Simulation summary

Compound & Space group & Case & experiment & Method & Result \\
\hline
CSiTi$_2$ MAX phase & - & +0.5% biaxial strain in the (0001) plane & - & PET-MAD-S 1.6 (machine-learned potential) & energy relative to the unstrained cell 0.487 meV/atom; mean in-plane stress, positive in tension 1.216 GPa \\
ordered In$_{0.25}$Al$_{0.75}$As$_{0.5}$Sb$_{0.5}$ & No. 160 & -1.5% biaxial strain in the (0001) plane & - & DD-r²SCANH & calculated smallest direct gap 1.320 eV \\
As$_2$Ba$_2$MnO$_2$Zn$_2$ & No. 139 & -0.5% biaxial strain in the (001) plane & - & DFT-PBEsol & magnetic moment 0.5 μB per atom \\
defect chalcopyrite cadmium aluminum selenide & No. 82 & on the lattice of MgAl2Se4 & - & DFT (r2SCAN) & lowest optical phonon at the zone centre (negative if imaginary) 67.14 cm⁻¹; mean electronic relative permittivity 5.584; long-wavelength refractive index (mean over directions) 2.363; birefringence (extraordinary less ordinary index) -0.020 \\
ordered AlP$_{0.5}$Sb$_{0.5}$ & No. 160 & at 2 GPa & - & DFT-PBEsol & lowest optical phonon at the zone centre (negative if imaginary) 37.36 cm⁻¹; mean lattice thermal conductivity at 300 K 16.52 W/(m K); lattice thermal conductivity across the c axis at 300 K 20.15 W/(m K); mean lattice thermal conductivity at 300 K with a single isotope of each element 16.64 W/(m K) \\
ordered CdCuSi$_{0.5}$Ge$_{0.5}$ & No. 187 & - & - & vdW-DF-cx & lowest optical phonon at the zone centre (negative if imaginary) -66.26 cm⁻¹ \\
AgGeInO$_4$ & No. 82 & - & - & DFT-PBEsol & lowest optical phonon at the zone centre (negative if imaginary) 44.42 cm⁻¹ \\
Cd$_3$Mg$_3$Se$_2$Te$_4$ & No. 156 & -0.5% biaxial strain in the (0001) plane & - & DFT (r2SCAN) & volume 32 Å³ per atom \\
Nb$_2$Se$_5$ & No. 15 & - & - & DFT (r2SCAN) & mean distance from the Se site to its first shell of neighbours 2.601 Å \\
PbWO4 & Cmcm & - & PbWO4 (scheelite, I41/a): band gap 3.9 eV & DFT-PBEsol & calculated band gap 1.2 eV \\
Cd3Mg2SeTe4 & I-4m2 & - & - & MGGAC & calculated band gap 2.4 eV \\
Cl$_6$InScTl$_2$ & No. 146 & +3% uniaxial strain along [1-100], other dimensions held & - & hybrid DFT (HSE06) & calculated band gap 3.8 eV \\
GeNi$_7$ & No. 225 & - & - & MACE-MPA-0 (machine-learned potential) & volume 11 Å³ per atom \\
SrLaAgSe3 & C2/m & - & - & hybrid DFT (HSE06) & calculated band gap 1.7 eV \\
Bi$_3$Sn & No. 25 & - & - & hybrid DFT (HSE06) & calculated band gap 0.0 eV \\
BNb$_2$P & No. 194 & - & - & MS-PBEl & calculated band gap 0.0 eV \\